First-principles data

Crystal	Case	Method	Minimum optical phonon frequency ω_min at the Γ point (imaginary modes negative) [cm-1]
γ-MoC	at 9 GPa	RPBE	545.8
trigonal Te	-	LDA	81.51